First-principles data

formula	symmetry	system	functional	remark	result
a-La2O3	-	one He atom, energetically preferred site in one glass model, centered 2.63 Å from the nearest atom of the unperturbed network, closest approach He–O at 2.67 Å, guest at rest	r2SCAN+rVV10	a learned potential made the glass; a structure isn't fully relaxed	harmonic wavenumber of the guest with the glass held still (highest mode) 230 cm-1; harmonic wavenumber of the guest with the glass held still (2nd highest mode) 200 cm-1; harmonic wavenumber of the guest with the glass held still (3rd highest mode) 170 cm-1
titanium diboride (TiB2)	P6/mmm, hexagonal	vanadium diffusing by the vacancy mechanism, at a Ti lattice site with a paired Ti vacancy, rich limits bounded by the pure elements or by spontaneously forming vacancies, no competing compounds included	DFT-r2SCAN	this method missed its lab check; may not be converged with the cell's size; diffusion in real samples may be far faster	activation energy of diffusion with equilibrium vacancies (Ti-rich) 10.93 eV; activation energy of diffusion with equilibrium vacancies (B-rich) 7.57 eV
ferroelectric orthorhombic (Pca2_1) Hf0.5Zr0.5O2(111) sandwiched between short-circuited Ir(111) electrodes	-	6 cation planes thick, ordered alloy, fcc Ir strained to fit the film, abrupt single-domain model, polarization counted from cubic fluorite, with 1/2 O removed for each outermost cation at its top interface	r2SCAN+rVV10	not checked against measurements; such voltages were far off in lab checks, mostly with the wrong sign	built-in voltage (top electron barrier minus bottom, at zero displacement field) -0.19 V
wurtzite AlN	P63mc	Y on Al's site next to interstitial N, charge +1, spin 1, about C1 symmetry, nucleus: Al with 4 N at 1.81 to 1.86 Å, 1.81 Å from the atom with the most spin	DFT-HSE06	the isotropic part lacks core polarization	principal ²⁷Al hyperfine value (smallest in size) 5.45 MHz; principal ²⁷Al hyperfine value (middle in size) 5.54 MHz; principal ²⁷Al hyperfine value (largest in size) 17.5 MHz
beta-silicon nitride	P63/m, hexagonal	Tc_Si, spin-polarized, total moment 2 μB at charge state -5 and 1 μB at charge state -6	DFT-r2SCAN	an unsure charge correction; such values missed their lab check	relaxation energy (charge -5, from the geometry of charge -6) 0.74 eV; Huang Rhys factor (charge -5, from the geometry of charge -6) 12; effective phonon energy (charge -5, along the -5/-6 configuration coordinate) 50 meV; relaxation energy (charge -6, from the geometry of charge -5) 0.76 eV; Huang Rhys factor (charge -6, from the geometry of charge -5) 12; effective phonon energy (charge -6, along the -5/-6 configuration coordinate) 51 meV
gaseous CO(OH)2	-	name: carbonic acid	binary-encounter-Bethe (BEB) theory on G0W0 levels//ωB97X-D3(BJ)	not checked against measurements	electron-impact ionization rate coefficient (Maxwellian electrons, kT = 2 eV) 5.1e-17 m³/s; electron-impact ionization rate coefficient (Maxwellian electrons, kT = 3 eV) 5.9e-16 m³/s; electron-impact ionization rate coefficient (Maxwellian electrons, kT = 5 eV) 5.2e-15 m³/s; electron-impact ionization rate coefficient (Maxwellian electrons, kT = 10 eV) 3.4e-14 m³/s
hydroxylated m-ZrO2(-111), OH_br density = 4.5 nm⁻² (br = bridging)	-	reaction O-H* + SiH(NMe2)3 → O-SiH(NMe2)2* + HNMe2 (first ligand exchange), 1.33 nm² slab cell	rev-vdW-DF2//r2SCAN+rVV10	r2SCAN+rVV10 missed its lab check on barriers; the path ends above the lowest product, and the step's own rise may be far lower	overall barrier (largest rise from any state to a later one, desorption included) 0.57 eV
amorphous mixed oxide of indium, gallium and zinc in the atomic proportions 2:1:3	-	O atom (of a hydroxyl; neighbours Ga at 1.94 Å (which has 4 O), Zn at 2.03 Å (4 O), Zn at 2.28 Å (5 O); H at 0.986 Å; 0.99 Å from the defect) at interstitial H (charge -1; as a hydroxyl; nearest metals Zn at 2.4 Å, Ga at 2.4 Å, Zn at 2.4 Å, Zn at 2.7 Å and Ga at 3.1 Å)	LAK ΔSCF on r2SCAN geometries	a learned potential made the glass; it may ionize in a larger cell; metals trap two of the electrons, and in HSE06 such forms are almost never as stable as charge +1; without the cell's charged background, about 0.2 eV higher per unit of positive charge	core-level O 1s binding-energy shift (relative to its element's mean in the defect-free film) 2.00 eV
SiClF2(ads) → SiClF(ads) + F(ads) on Ti5Si3(0001) with mixed Si/Ti termination	-	-	rev-vdW-DF2	not checked against measurements; the program warned about an electronic state	reaction energy (each species adsorbed separately) -1.06 eV
a free-standing (111) film of 6 cation layers cut from polar orthorhombic (Pca21) Hf0.5Zr0.5O2	-	polar axis c, Hf and Zr in alternate planes, with 1 × (OH⁻ added on the positive face and H⁺ added on the negative face), doped with 2 N for O and 1 O vacancy per 45 Å² cell, dopants in the middle layers	one-shot HSE06 on r2SCAN+rVV10 orbitals and geometries	not checked against measurements; sensitive to the arrangement of H; the k-mesh can miss a band edge	ionisation energy (polarization's positive face) 7.35 eV; ionisation energy (polarization's negative face) 6.60 eV; electron affinity (polarization's positive face) 2.20 eV; electron affinity (polarization's negative face) 1.46 eV; calculated band gap (counting any surface states) 5.15 eV
diniobium nitride (Nb2N)	P-31m, trigonal	Mn_i migration	DFT-r2SCAN	-	Bader charge of Mn (in the lowest state) -1.01 e; magnetic moment of Mn (in the lowest state) 0 μB; relaxation volume (in the lowest state) 14.2 Å³; shortest Mn-N distance (in the lowest state) 2.15 Å; shortest Mn-Nb distance (in the lowest state) 2.33 Å
Ca-Si co-doped wurtzite GaN with 8.33% Ca and 8.33% Si on the cation sites	-	(0001) thin film, -2% epitaxial strain, one Ga40Ca4Si4N48 SQS supercell, lowest unconstrained path found for ferroelectric switching of 48 f.u.	DFT (LDA)	not checked against measurements	switching barrier 107.9 meV per formula unit
F interstitial in a stack of amorphous HfO2 between two TiN(001) electrodes	-	interface 2, 9.1 Å from the electrode's outer plane, in the amorphous HfO2 film, 8.6×10¹³ /cm²	DFT-r2SCAN	one site in one model; the defect moves or rebonds away from this site	charge state at the electrode's Fermi level -1 e; number of Bader electrons that the electrode gains from the defect -0.39; Bader charge of the F atom -0.81 e; length of the F atom's shortest bond, to Hf 2.140 Å
amorphous mixed oxide of indium, gallium and zinc in the atomic proportions 1:3:6	-	Ga atom (bonded to 4 O; 2.40 Å from the defect) at interstitial H (charge -1; as a hydroxyl; nearest metals Zn at 2.4 Å, Ga at 2.4 Å, Zn at 2.5 Å, Zn at 2.6 Å and Ga at 2.6 Å)	DFT-r2SCAN	such values missed their lab check; a learned potential made the glass; metals trap two of the electrons, and in HSE06 such forms are almost never as stable as charge +1; includes a lasting rearrangement of the glass	quadrupole coupling C_Q of ⁷¹Ga -13.3 MHz; field-gradient asymmetry η 0.43
m-hafnium oxide	-	Lu_Hf–Zr_Hf center, charge 0, spin 1/2, about C1 symmetry, nucleus: O with 3 Hf at 2.04 to 2.20 Å, 2.69 Å from the atom with the most spin	r2SCAN on HSE06 geometries	-	quadrupole coupling eQVzz/h of ¹⁷O -1.73 MHz; net spin on the atom (in its Voronoi cell) 0.078 electrons
CO* on Rh(100)	-	simulation cell of 1.16 nm² in the surface plane	rev-vdW-DF2	a forced packing, past saturation; lies above a mixture of thinner and denser layers in rev-vdW-DF2	work function (14.6 per nm²) 7.00 eV; mean Bader charge per adsorbate (14.6 per nm²) -0.13 e